Computed values

Task: estimate the r²SCAN result for tetragonal Lu₃LiAl₂ in P4/mmm (remark: without LO-TO splitting).
Answer: highest zone-center phonon 320 cm⁻¹

Task: estimate the r²SCAN result for monoclinic Mg₂Cd₂Hg₂TeS₅ in C2 (uniaxial [010] strain of -1.5%) (remark: without LO-TO splitting).
Answer: highest zone-center phonon 337 cm⁻¹

Q: What does HSE06+D3 give for F in P63/m (remark: without LO-TO splitting)?
A: The highest zone-center phonon is 1099 cm⁻¹.

Q: What does GGA-PBEsol give for B11 TiAg in P4/nmm (remark: without LO-TO splitting)?
A: The highest zone-center phonon is 301 cm⁻¹.